Q: What does r²SCAN+rVV10 with HSE06 band edges give for a Pm3̄m MgPd (100)/R3̄ Zn₂SiO₄ (112̄0) Schottky contact (remark: this method failed a lab check: a barrier's change between two metals on one substrate)?
A: The Schottky barrier height for electrons is 1.04 eV and the Schottky barrier height for holes is 3.82 eV.

Q: What does r²SCAN+rVV10 give for the Pm3̄m LaPd₃ (110)/Ama2 Sr₂GeSe₄ (100) interface, coincidence cell 2?
A: The shortest film–substrate distance is 2.45 Å and the interfacial dipole energy is -0.112 eV.

Task: estimate the r²SCAN result for ScAs on GaAs(001).
Answer: interface energy per unit area 0.914 J/m^2

Q: What does r²SCAN+rVV10 with HSE06 band edges give for Fm-3m RbF(100) on P4/nmm BaHfN2(001)?
A: The band offset VBM(RbF) − VBM(BaHfN₂) is -5.64 eV and the band offset CBM(RbF) − CBM(BaHfN₂) is -0.0452 eV.

Q: What does r²SCAN+rVV10 with HSE06 band edges give for a P6/mmm NbAu₂ (101̄1)/F4̄3m InSb (110) Schottky contact (remark: this method failed a lab check: a barrier's change between two metals on one substrate)?
A: The Schottky barrier height for electrons is -0.311 eV and the Schottky barrier height for holes is 0.399 eV.

Task: estimate the r²SCAN+rVV10 with HSE06 band edges result for an I4₁md NbAs (101)/Pnma YF₃ (010) Schottky contact (remark: this method failed a lab check: a barrier's change between two metals on one substrate).
Answer: Schottky barrier height for electrons 3.45 eV and Schottky barrier height for holes 6.86 eV

Task: estimate the r²SCAN+rVV10 result for Pnma MoO3(100) on P42/nmc ZrO2(101), fit 3.
Answer: work of interfacial separation 0.251 J/m^2, shortest film–substrate distance 2.53 Å and interfacial dipole energy -0.323 eV

Task: estimate the r²SCAN+rVV10 result for P21/m HfTe3(001) on F-43m GaAs(110).
Answer: shortest film–substrate distance 3.24 Å and interfacial dipole energy -0.318 eV

Task: estimate the r²SCAN+rVV10 result for the Pm3̄m CoGa (110)/Fm3̄m Au (110) interface.
Answer: work of interfacial separation 2.94 J/m^2, shortest film–substrate distance 2.63 Å and work function difference (CoGa minus Au) -0.0205 eV

Task: estimate the r²SCAN+rVV10 with HSE06 band edges result for a Fm3̄m Cu (100)/C2/m As₂Te₃ (201) Schottky contact, coincidence cell 2 (remark: this method failed a lab check: a barrier's change between two metals on one substrate).
Answer: Schottky barrier height for electrons 0.455 eV and Schottky barrier height for holes 0.210 eV

Q: What does r²SCAN+rVV10 with HSE06 band edges give for P63/mmc C(0001) on Fd-3m Si(111) (remark: this method failed a lab check: a barrier's change between two metals on one substrate)?
A: The Schottky barrier height for electrons is 0.324 eV and the Schottky barrier height for holes is 0.792 eV.
As measured, C on Si has a Schottky barrier for electrons of 0.54 eV (n-type Si, graphite contact, approximate) and a Schottky barrier for holes of 0.45 eV (298 K, mechanically exfoliated graphene contact, p-type Si, approximate).

Task: estimate the r²SCAN+rVV10 result for Cmcm CaAg(010) on Pm-3m MgAg(110), fit 2.
Answer: work of interfacial separation 1.51 J/m^2, shortest film–substrate distance 2.91 Å and work function difference (CaAg minus MgAg) -1.32 eV

Q: What does r²SCAN+rVV10 give for the R3̄m Ba₂PCl (101̄4)/Pm3̄m BaSnO₃ (100) interface?
A: The work of interfacial separation is 1.82 J/m^2, the shortest film–substrate distance is 2.53 Å and the interfacial dipole energy is -0.653 eV.

Task: estimate the r²SCAN+rVV10 with HSE06 band edges result for P2₁/c As₂Se₃ (010) grown on I4/m Ba₂CaWO₆ (112).
Answer: band offset VBM(As₂Se₃) − VBM(Ba₂CaWO₆) 2.28 eV and band offset CBM(As₂Se₃) − CBM(Ba₂CaWO₆) 0.00460 eV

Task: estimate the r²SCAN with HSE06 band edges result for the FeNi/SiO₂ interface (remark: a learned potential made the glass; doubtful).
Answer: Schottky barrier height for holes 4.88 eV

Task: estimate the r²SCAN+rVV10 with HSE06 band edges result for ML phosphorene on a Ti (0001) electrode (remark: the sheet didn't stay whole; this method failed a lab check: a barrier's change between two contacts, against spectra).
Answer: Schottky barrier height for electrons 0.820 eV and Schottky barrier height for holes 0.698 eV

Q: What does r²SCAN give for rhombohedral ZrSc₈N₆ (R3̄)?
A: The weight gain in the first step of copper uptake is 4.0 %.

Task: estimate the a dielectric-dependent hybrid+SOC result for the junction between YLuO₃ and LaScO₃, (001) orientation, at the in-plane lattice constant of KNbO₃.
Answer: band offset VBM(YLuO₃) − VBM(LaScO₃) 0.319 eV, calculated band gap Eg of YLuO₃ 6.35 eV and calculated band gap Eg of LaScO₃ 6.20 eV

Q: What does r²SCAN+rVV10 give for I4/mmm MoSi2(001) on Ia-3 Mg3P2(100), fit 2?
A: The shortest film–substrate distance is 2.16 Å and the interfacial dipole energy is 1.63 eV.

Q: What does r²SCAN+rVV10 give for the Im3̄m Na (110)/F4̄3m YPtSb (110) interface, coincidence cell 2 (remark: this method failed a lab check: work of separation)?
A: The work of interfacial separation is 1.07 J/m^2.

Task: estimate the r²SCAN+rVV10 result for Rh(001) on ZnF2(110) (rutile structure).
Answer: interlayer distance at the interface 1.88 Å

Q: What does r²SCAN with HSE06 band edges give for Al on ZnTe(110) (remark: this method failed a lab check: a barrier's change between two contacts on one III–V crystal; this method failed a lab check: a barrier's change between two nitrides or other such compounds on Si or Ge)?
A: The Schottky barrier height for electrons is 1.10 eV and the Schottky barrier height for holes is 0.854 eV.

Task: estimate the r²SCAN+rVV10 result for the CaF₂ (110)–Sr (111) interface (remark: this method failed a lab check: a work of adhesion's change between two substrates).
Answer: work of separation (WoS) 0.630 J/m^2, effective work of adhesion min(W_sep, 2γ_metal) 0.634 J/m^2 and angle of contact 61.6 deg

Q: What does r²SCAN give for a (202̄3) slab of hexagonal GaAuZr (P6̄m2)?
A: The surface formation energy is 1.73 J/m^2.

Task: estimate the r²SCAN+rVV10 result for the P6₃/mmc Mg (0001)/Fm3̄m CoSi₂ (110) interface, coincidence cell 3.
Answer: work of interfacial separation 2.21 J/m^2, shortest film–substrate distance 2.50 Å and work function difference (Mg minus CoSi₂) -1.17 eV

Task: estimate the r²SCAN+rVV10 result for the Fm3̄m Al (100)/P4₂/nmc HgI₂ (001) interface, coincidence cell 2.
Answer: shortest film–substrate distance 3.28 Å and interfacial dipole energy -0.368 eV

Q: What does r²SCAN+rVV10 with HSE06 band edges give for a Fd3̄m LaRu₂ (100)/Fd3̄m Si (100) Schottky contact (remark: this method failed a lab check: a barrier's change between two metals on one substrate)?
A: The Schottky barrier height for electrons is 0.492 eV and the Schottky barrier height for holes is 0.623 eV.

Task: estimate the r²SCAN result for the Au₃La/HfSiO₄ interface (remark: a learned potential made the glass).
Answer: work function Φ of the detached electrode 2.59 eV and work per unit area to separate the interface without relaxation 1.54 J/m^2

Task: estimate the r²SCAN result for CaAs2P (P-1).
Answer: E_f -0.70 eV/atom

Task: estimate the r²SCAN+rVV10 result for the I4/mcm TiSb₂ (101)/F4̄3m BP (110) interface (remark: this method failed a lab check: work of separation).
Answer: work of interfacial separation 2.06 J/m^2

Q: What does r²SCAN+rVV10 give for the R3c BiFeO₃ (112̄0)/Fd3̄m Si (110) interface?
A: The work of interfacial separation is 2.49 J/m^2, the shortest film–substrate distance is 1.67 Å and the interfacial dipole energy is -0.557 eV.

Task: estimate the HSE06+SOC result for the junction between InP₁₋ₓSbₓ (x = 0.375) and InSb, (001) orientation, at the in-plane lattice constant of InAs₀.₅Sb₀.₅.
Answer: band offset CBM(InSb) − CBM(InP₀.₆₂₅Sb₀.₃₇₅) 0.282 eV, band offset VBM(InP₀.₆₂₅Sb₀.₃₇₅) − VBM(InSb) -0.447 eV, calculated band gap Eg of InP₀.₆₂₅Sb₀.₃₇₅ 0.283 eV and calculated band gap Eg of InSb 0.117 eV